When Sr₆S₅Se (space group C2/m) ((001) in-plane biaxial strain of +2.25%) is calculated with r²SCAN+D3(BJ)-ATM, the volume is 28.5 Å³/atom.